DFT results

When TiO2 (anatase, I41/amd) is measured, the smallest direct gap is 3.5 eV. When TiO2(B) in C2/m is calculated with DFT-PBEsol, the calculated smallest valence-to-conduction band gap at the same k-point is 3.031 eV.
We ran PET-OMat-S (machine-learned potential) on Ni4SiGe3 in Pm and found that its average volume per atom is 13.3 Å^3/atom.